Calculated properties

formula & symmetry & system & method & result \\
\hline
TlSbF$_{6}$ (thallium hexafluoroantimonate) & C2/m, #12 & +0.5% (001) biaxial strain & HSE06 & calculated lowest direct band-gap energy E$_{dir}$ 5.541 eV \\
B$_{5}$N$_{4}$P & I$\bar{4}$, #82 & uniaxial strain ∥ [001]: +2.4% & GFN1-xTB (tight binding) & strain energy per atom 6.271 meV per atom; uniaxial stress σ (positive in tension) 12.01 GPa \\
CoNiCu & Imm2, #44 & - & PBEsol+DMFT & largest long-lived d-shell local moment in the paramagnetic state 1.253 Bohr magnetons; maximum short-time (τ = 0) d-shell moment 1.719 Bohr magnetons; quasiparticle mass renormalization 2.987 \\
Ti4TaWAl6 & C2/m & - & PBEsol & polycrystalline longitudinal sound velocity 5.948 km/s; transverse acoustic velocity v$_{T}$ in polycrystalline form 3.178 km/s; elastic Debye temperature θ$_{D}$ 422.5 K \\